Computed values

| Crystal | Symmetry | Case | Theory | Ionization potential (IP) [eV] |
|---|---|---|---|---|
| SrZnO2 | #62 | (101) face | r²SCAN | 4.3 |
| RbLaNb2O7 | #123 | (001) face | r²SCAN | 4.4 |
| ordered InSb0.5P0.5 | #122 | (110) face | r2SCAN+rVV10 | 5.1 |
| Ti3GeO8 | P2/m | (201) surface | r²SCAN | 7.8 |
| NaBiF4 | #123 | (101) face | r²SCAN | 7.5 |
| chalcopyrite MgSiAs2 | - | (110) face | r2SCAN+rVV10 | 5.5 |
| Ga2GeO5 | #58 | (110) face | r²SCAN | 7.9 |
| AgAlTe2 | #122 | (110) face | r²SCAN | 5.6 |